Formula	Space group	Case	Method	Remark	Result
alpha-Al2O3	R-3c	vacancy of O, charge -1, spin 1/2, about C1 symmetry, nucleus: O with 4 Al at 1.81 to 2.02 Å, 4.29 Å from the atom with the most spin	DD-PBE0 on HSE06 geometries	this charge is never the stable one	isotropic ¹⁷O HFCC -80.0 MHz; oxygen-17 anisotropic hyperfine constant b, defined by A∥ = a + 2b -6.88 MHz; eQV_zz/h at the ¹⁷O nucleus 2.46 MHz; site spin magnetisation (Voronoi-cell integration) 0.058 electrons
monoclinic hafnium oxide	-	cobalt-on-hafnium substitution (Co_{Hf}), charge -1, spin 2, about C1 symmetry, nucleus: O with 3 Hf at 2.10 to 2.19 Å and 1 Co at 2.31 Å, 2.31 Å from the atom with the most spin	r²SCAN on HSE06 geometries	in a test radical the isotropic part was over 25% off the all-electron value	isotropic ¹⁷O HFCC -8.68 MHz; oxygen-17 anisotropic hyperfine constant b, defined by A∥ = a + 2b -2.59 MHz
alpha-quartz SiO2	P3221	interstitial O next to interstitial O, charge 0, spin 1, about C1 symmetry, nucleus: O with 2 Si at 1.60 to 1.61 Å, 2.47 Å from the atom with the most spin	DD-PBE0 on HSE06 geometries	-	isotropic ¹⁷O HFCC 2.86 MHz; oxygen-17 anisotropic hyperfine constant b, defined by A∥ = a + 2b 0.36 MHz; eQV_zz/h at the ¹⁷O nucleus -6.51 MHz; site spin magnetisation (Voronoi-cell integration) 0.000 electrons
InGaZnO4	P2/m	Sn on In's site next to Zn on Ga's site, Ga and Zn ordered in rows, charge +1, spin 1/2, on the In site with 6 O at a mean 2.19 Å, about Cs symmetry, nucleus: O with 1 Ga at 1.94 Å and 2 Zn at 2.06 to 2.07 Å, with the most spin	PBEsol on HSE06 geometries	not a gapped ground state in this method	isotropic ¹⁷O HFCC -18.1 MHz; oxygen-17 anisotropic hyperfine constant b, defined by A∥ = a + 2b -56.3 MHz; eQV_zz/h at the ¹⁷O nucleus -3.58 MHz; site spin magnetisation (Voronoi-cell integration) 0.393 electrons
Si2N2O	Cmc21	P on Si's site, charge 0, spin 1/2, about C1 symmetry, nucleus: O with 1 Si at 1.65 Å and 1 P at 1.69 Å, 1.69 Å from the atom with the most spin	PBEsol on HSE06 geometries	this charge is never the stable one	isotropic ¹⁷O HFCC -121 MHz; oxygen-17 anisotropic hyperfine constant b, defined by A∥ = a + 2b -24.8 MHz; eQV_zz/h at the ¹⁷O nucleus -5.58 MHz; site spin magnetisation (Voronoi-cell integration) 0.164 electrons
C	Fd-3m	O on C's site, charge -1, spin 1/2, about Cs symmetry, nucleus: O with 2 C at 1.39 Å, part of the defect, 2.03 Å from the atom with the most spin	PBEsol on HSE06 geometries	-	isotropic ¹⁷O HFCC -7.86 MHz; oxygen-17 anisotropic hyperfine constant b, defined by A∥ = a + 2b -13.7 MHz; eQV_zz/h at the ¹⁷O nucleus -11.7 MHz; site spin magnetisation (Voronoi-cell integration) 0.092 electrons
B4 zinc oxide	-	indium-vacancy pair (In_{Zn}–V_{Zn}), charge 0, spin 1/2, about C1 symmetry, nucleus: O with 4 Zn at 1.96 to 1.99 Å, 3.01 Å from the atom with the most spin	DD-PBE0 on HSE06 geometries	-	isotropic ¹⁷O HFCC -3.95 MHz; oxygen-17 anisotropic hyperfine constant b, defined by A∥ = a + 2b -5.95 MHz; eQV_zz/h at the ¹⁷O nucleus -0.58 MHz; site spin magnetisation (Voronoi-cell integration) 0.032 electrons